{"formula": "stannite-type Cu2HgSnTe4", "case": "+2.25% biaxial strain in the (001) plane", "xc": "PET-MAD-S 1.6 (machine-learned potential)", "lowest Γ-point phonon frequency excluding acoustic modes (imaginary reported as negative) [cm-1]": 39.79}
{"formula": "AsBa2PS6", "sg": "R3, no. 146", "xc": "HSE06+D3(BJ)", "remark": "without LO-TO splitting", "top zone-centre optical mode [cm-1]": 639}